First-principles data

We ran r2SCAN+rVV10 on Na2ZnSnS4 [I-4] and found that its shear modulus is 9 GPa and its Young's modulus is 24 GPa.
When cubic lutetium thallium carbide (Lu₃TlC) [Pm-3m, #221] is calculated with r2SCAN, the shear modulus is 82 GPa and the Young's modulus is 191 GPa.
We ran r2SCAN+rVV10 on rhombohedral gallium zirconium selenide (GaZr₄Se₈) [R-3m, #166] and found that its shear modulus is 27 GPa and its Young's modulus is 62 GPa.
When orthorhombic yttrium nickel germanide (Y₃Ni₆Ge₅) [Immm, #71] is calculated with r2SCAN, the shear modulus is 61 GPa and the Young's modulus is 159 GPa.
When orthorhombic cobalt boride (CoB) [Pnma, #62] is calculated with r2SCAN, the shear modulus is 165 GPa and the Young's modulus is 424 GPa.
When SnCdP₂ chalcopyrite is calculated with r2SCAN, the shear modulus is 32 GPa and the Young's modulus is 81 GPa.
We ran r2SCAN+rVV10 on triclinic PtC₄O₂N₂H₁₀Cl₂ [P-1, #2] and found that its shear modulus is 7 GPa and its Young's modulus is 19 GPa.
When wurtzite-derived Zn₂PN₃ is calculated with r2SCAN+rVV10, the shear modulus is 104 GPa and the Young's modulus is 266 GPa.
We ran r2SCAN on TaNb2C3 [C2/m] and found that its shear modulus is 220 GPa and its Young's modulus is 538 GPa.
When cubic intermetallic TaRu₂Be [Fm-3m, #225] is calculated with r2SCAN, the shear modulus is 85 GPa and the Young's modulus is 229 GPa.
When tetragonal Al₂AsP [P-4m2, #115] is calculated with r2SCAN, the shear modulus is 48 GPa and the Young's modulus is 121 GPa.
When monoclinic barium bismuth oxide (Ba₃BiO₆) [P2₁/c, #14] is calculated with r2SCAN, the shear modulus is 27 GPa and the Young's modulus is 73 GPa.